First-principles data

When rock salt Al0.75Sc0.25N with Zn on 2.08% of the cation sites and Hf on 2.08% of the cation sites (stress-free, one quasi-random Al34Sc12HfZnN48 cell) is calculated with r2SCAN+rVV10, the ECN of Al is 5.9, the mean bond distance of Al to its bonded neighbours is 2.061 Å, the ECN of Sc is 5.9, the mean bond distance of Sc to its bonded neighbours is 2.156 Å, the ECN of Zn is 5.7 and the mean bond distance of Zn to its bonded neighbours is 2.153 Å. We ran HSE06 on r2SCAN+rVV10 geometries on perovskite SrTiO3 with 2 Na for Sr and 2 Nb for Ti in 8 formula units (one quasi-random cell, stress-free, space group P1) (remark: not checked against measurements; functionals give different space groups) and found that its computed band gap E_g is 3.5 eV. When a F_O-Lu_Hf pair in monoclinic HfO2 [P21/c, #14] (charge -1, spin 1/2, on the O site with 3 Hf at a mean 2.08 Å, about C1 symmetry, nucleus: Hf with 7 O at 2.04 to 2.24 Å, 3.53 Å from the atom with the most spin) is calculated with PBEsol on HSE06 geometries (remark: hardly checked against measurements for such a metal; the orbital term is left out, and may be large; the isotropic part lacks core polarization), the ¹⁷⁷Hf Fermi contact hyperfine interaction is 11.4 MHz and the dipolar ¹⁷⁷Hf hyperfine coupling constant T (A∥ = a_iso + 2T) is -0.37 MHz. We ran optB86b-vdW on r2SCAN geometries on Ga_Al in AlSc [Pm-3m, #221] (remark: not checked against measurements) and found that its heat of solution of gallium (references: bulk Ga and bulk Al) is -0.26 eV. We ran r²SCAN on Y-doped InAs (F-43m, 2.8×10²⁰ cm⁻³, 1.56% of In sites substituted) (periodic dopants (q = 0), undoped r2SCAN+rVV10 cell) (remark: not checked against measurements) and found that its average linear lattice expansion if the cell were free to relax is 0.100 %, its lattice strain Δa/a_0 normalised by the number of dopant atoms per unit volume is 3.61 Å^3 and its computed energy gap change attributable purely to doping-induced lattice strain is -0.017 eV. We ran rev-vdW-DF2 on the reaction CHCHCHCHCCHCH* + O* → CHCHCCHCHCHC* + OH* on Rh(100) and found that its length of the breaking C-H bond in the transition state is 1.38 Å, its transition-state H–O distance for the bond being formed is 1.19 Å, its magnitude of the TS imaginary frequency with the slab atoms held fixed is 1266 cm⁻¹, its net Bader charge of the adsorbate at the transition state is -1.19 e and its ΔE_ZPE‡ for the forward reaction is -0.11 eV. When the step Ru(acac)2(CO)2* → Ru(CH3C(O)CHC(CH2)O)(acac)(CO)2* + H* on the (0001) face of ruthenium precovered by 13.2 Al atoms per nm² (1.59 nm² cell, acac: acetylacetonate) is calculated with harmonic transition-state theory on optB88-vdW//rev-vdW-DF2 (remark: the same calculation in rev-vdW-DF2 missed its lab check on clean surfaces' barriers; the surface itself rearranges; the search may have missed a lower arrangement of the layer; may be too fast, as any rise to the separated fragments isn't counted), the lg(k_fwd/s⁻¹) at 200 °C is -0.6, the lg(k_fwd/s⁻¹) at 300 °C is 1.9, the lg(k_fwd/s⁻¹) at 400 °C is 3.6 and the log10 of the reactive sticking probability at 300 °C is 0.0. We ran HSE06-D3(BJ)//r2SCAN+rVV10 on the reaction O-H* + Si2Cl6 → O-Si(SiCl3)Cl2* + HCl (first ligand exchange; SiCl3 = trichlorosilyl) on amorphous InGaZnO4 with a surface OH concentration of 6.9 per nm² (periodic surface cell, 1.16 nm²) (remark: r2SCAN+rVV10 missed its lab check on barriers; a barrierless path may exist; a higher saddle may lie on the way; a lower path may exist; one patch of a glass that a learned potential made) and found that its E_TS − E(separated reactants) is -0.69 eV and its reverse activation barrier measured from the adsorbed final state is 0.77 eV. We ran HSE06 ΔSCF on r2SCAN geometries on a F_O-Y_Ge pair in α-quartz GeO2 (charge -2, atom: O with 1 Ge at 1.70 Å and 1 Y at 2.12 Å, 2.1 Å from the defect) (remark: such values missed their lab check) and found that its E_B(O 1s) − E_B(O 1s, perfect crystal) is -2.84 eV. We ran r²SCAN on a F_O-Si_Hf pair in zircon-type HfSiO4 (charge 0, C1 symmetry, atom: the defect's F, with 1 Si and 1 Hf as neighbours) and found that its on-site force constant along the stiffest axis (all other atoms fixed) is 30.8 eV/Å², its on-site IFC (intermediate axis, other atoms fixed) is 6.32 eV/Å² and its minimum principal value of the onsite force-constant tensor Φ_ii (all other atoms clamped) is 3.27 eV/Å². When an O atom (bonded to 3 In and 1 Ga; 2.96 Å from the defect) at an O vacancy (charge 0; the missing O was bonded to 2 In and 1 Ga; nearest metals In at 1.7 Å, Ga at 1.9 Å, In at 2.4 Å, In at 3.4 Å and In at 3.4 Å) in indium gallium oxide (amorphous, 2 In per 1 Ga) is calculated with r²SCAN (remark: not checked against measurements; a learned potential made the glass; it may ionize in a larger cell; with the core hole its sign may differ), the initial-state O 1s core-level binding energy shift relative to the O average in the defect-free film is 0.06 eV and the ΔE_B(O 1s, initial state) with respect to the same site in the defect-free cell is 0.11 eV. We ran PBEsol on HSE06 geometries on a Zn_Ga-Zn_Ga pair in wurtzite GaN [P63mc, #186] (charge 0, spin 1, about Cs symmetry, nucleus: Ga with 4 N at 1.92 to 1.95 Å, 3.7 Å from the atom with the most spin, mean of 2 alike) (remark: probably depends on the cell's size; the isotropic part lacks core polarization) and found that its ⁶⁹Ga isotropic hyperfine coupling is -16.6 MHz and its dipolar hyperfine coupling T(⁶⁹Ga) (A∥ = A_iso + 2T) is 0.55 MHz. When a Zn atom (bonded to 4 O; 2.39 Å from the defect) at two interstitial H from a split H2 (charge 0; as one H on metal and a hydroxyl; the metals nearest to either H are Zn at 1.7 Å, Zn at 1.7 Å, Zn at 2.3 Å, Zn at 2.4 Å and Zn at 2.6 Å) in indium zinc oxide (amorphous, 1 In per 5 Zn) is calculated with HSE06 on r2SCAN geometries (remark: such values missed their lab check; a learned potential made the glass), the C_Q (e²qQ/h) of ⁶⁷Zn is 19.5 MHz. When the band of the bend of OH bonded to two La (the highest in wavenumber of 3 such; one mode per cell) at the reacting site before the step O-H* + MoO2Cl2 → O-MoO2Cl* + HCl on hydroxylated hexagonal La2O3(0001) surface with 10.0 OH/nm² (supercell cross-section 1.2 nm²) is calculated with rev-vdW-DF2 (remark: not checked against measurements; one of several forms of this termination), the IR band intensity per simulation cell (electric field along the surface normal) is 1.3 km/mol. We ran one-shot HSE06 on r2SCAN+rVV10 orbitals and geometries on a polar o-phase (Pca21) Hf0.5Zr0.5O2 (001) film with 6 layers of metal ions and vacuum on both sides (polarization along c, alternating Hf and Zr planes, 1×2 surface cell, 2 × (OH⁻ on +P, H⁺ on −P), 2 Nd on Hf sites and 1 O vacancy per 53 Å² cell, dopants mid-film) (remark: not checked against measurements; the doped film is only metastable; includes a rearrangement of a face) and found that its Nd dopant solution energy vs. hexagonal Nd2O3 taken in and monoclinic HfO2 expelled is -0.113 eV per Nd. We ran RPBE on V_O defect in the interface region of a-Al2O3 on a-SiO2 (6.1 Å into the amorphous SiO2 from interface 1, total charge 0, reaction: among the atoms of Si-Si + a free H atom, a step that forms Si-H) (remark: one path at one site in one model; a more direct path may be much lower; may include a change elsewhere in the stack; not checked against measurements) and found that its relative energy of the transition state, referenced to the neutral site plus a free H atom is 0.17 eV.